DFT results

At the DFT-LDA level, ZrHfS2Te2 in P-3m1 (+1% equibiaxial strain in (0001)) shows a volume of 24 Å³/atom.
According to BEEF-vdW, ZrBa2Li2Se3S2 in C2/m has a volume of 26 Å³/atom.
According to r²SCAN, PtNaRbF6 in P312 has a volume of 18 Å³/atom.
According to HISS, RuPbTeO6 in P312 (+1% equibiaxial strain in (0001)) has a volume of 14 Å³/atom.